First-principles data

| compound | space group | case | theory | remark | result |
|---|---|---|---|---|---|
| As1 Cl1 Fe2 | - | isolated sheet | PBEsol | - | a-axis length 3.394 Å; thickness between the outermost atoms 3.416 Å |
| ordered Na0.5Li0.5S | C2/m | (010) surface, 9.2 Å thick film | HSE06@PBE | - | electron affinity (EA) 3.15 eV |
| Bi1 Li4 Nb2 O12 Ta1 | R3 | - | PBEsol | - | cell volume per atom 10.7 Å³ per atom |
| ordered InSe0.75S0.25 | Pm | - | PBE+D3(BJ) | - | electron band mass 0.08 m0 |
| CsCl-type SiRu | Pm-3m | Hf substituting for Si (Hf_Si), sublattice concentration 1/16 | PBE | doubtful | substitution energy -0.13 eV |
| Ga1 Sb1 | I-4m2 | (100) surface, 10.9 Å thick film | PBEsol | - | surface formation energy 0.47 J/m2 |
| AlInGa4P4As2 | Cm | (010) surface, 17.8 Å film | PET-MAD-S 1.6 (machine-learned potential) | - | surface formation energy 0.83 J/m2 |
| ordered Bi2S1.5Te1.5 | Cm | isolated sheet, 1-layer slab | LDA | doubtful | valence band maximum below the vacuum level 5.48 eV |
| Fe2 Ni3 Pt1 | P4/mmm | - | PBEsol | - | cell volume per atom 11.6 Å³ per atom |
| Cl1 O4 P1 Sb4 | C2/m | - | MACE-MPA-0 (machine-learned potential) | - | enthalpy of formation -0.99 eV/atom |
| In1 Li1 Se2 | Pna21 | (010) surface, 8.6 Å thick film | PET-OMAD-S+D3(BJ) (machine-learned potential) | - | surface formation energy 0.62 J/m2 |
| Ca2 H1 N1 | P-3m1 | (11-20) surface, 5.3 Å thick film | PBE | - | electron affinity (EA) 1.87 eV |
| Ti2N | R-3m | (11-20) surface, 7.5 Å film | PET-MAD-S 1.6 (machine-learned potential) | - | surface formation energy 3.04 J/m2 |
| ordered Si1.5Ge0.5C | C2221 | - | PBE | - | harmonic mean of the directional hole effective masses 0.390 m0 |
| ordered In0.5Al0.5Sb | P-4m2 | neutral vacancy on the Sb sublattice (V_Sb), simulation box of 32 atoms | r2SCAN | - | avg. 1NN radial relaxation around the defect (+ outward, − inward) -0.139 Å; largest atomic shift in the host crystal 0.695 Å |
| ordered Si0.5Ge2.5N4 | Pm | - | LDA | - | a-axis length 7.946 Å; lattice parameter b 3.043 Å; lattice constant c 7.960 Å |
| As2 B4 Bi1 Sb1 | P-42m | - | PBE | - | density 6.558 g/cm³; nearest-neighbor distance averaged over all atoms 2.174 Å; average nearest-neighbor distance around Sb (CN = 4) 2.256 Å; average nearest-neighbor distance around Bi (CN = 4) 2.312 Å |
| In1 Pd3 | Pm-3m | (111) surface, 4.5 Å thick film | LDA | - | surface formation energy 1.56 J/m2 |
| Mo1 S3 Se1 Ta1 | P3m1 | Bi substituting for Ta (Bi_Ta), sublattice concentration 1/4 | r2SCAN+D3(BJ) | - | D(E) averaged from about 0.4 eV below to about 0.4 eV above EF 0.173 states/eV per atom |
| AuCu3-type ScIn3 | Pm-3m | (111) surface, 10.3 Å thick film | PBEsol | - | surface formation energy 0.73 J/m2 |
| Co1 Fe1 Ni1 | I4mm | (100) surface, 4.9 Å thick film | PBEsol | - | work function 4.55 eV |
| GeBiSbTe4 | R3m | - | LAK | doubtful: the gap is so narrow that the bands may be inverted | harmonic mean of the directional hole effective masses 0.131 m0 |
| PtMn | P4/mmm | (101) surface, 8.9 Å film | SevenNet-0 (machine-learned potential) | not the ground state | surface formation energy 1.24 J/m2 |
| ordered HgS0.5Se0.5 | P3m1 | - | PET-OMAD-S (machine-learned potential) | - | lowest zone-center optical phonon frequency (negative if imaginary) 20.20 cm^-1 |